{"formula": "wurtzite ZnS", "sg": "P63mc", "case": "-0.8% uniaxial strain along [11-20]", "xc": "DFT (PBEsol)", "strain energy E_s [meV atom⁻¹]": 0.401, "uniaxial stress σ (positive in tension) [GPa]": -0.755}